* ZnGa2SnN4 (Pc): AMSET (on r2SCAN's bands) μn in the cell 1890.3 cm²/Vs, hole mobility in the cell 60.1 cm²/Vs